Calculated properties

Crystal; Case; Method; Remark; Enthalpy of mixing from the two-dimensional end members HfSeTe and HfSTe of the same structure type [meV per atom]
Hf4SeS3Te4; two-dimensional structure; PET-OMat-S (machine-learned potential); doubtful: the cell and its end members may not have kept one structure; -0.458
Hf2SeSTe2; sheet; HSE06; doubtful: it includes the strain energy of another functional's geometry; -2.890
Hf4Se3STe4; two-dimensional structure; PBE; doubtful: the cell and its end members may not have kept one structure; -1.088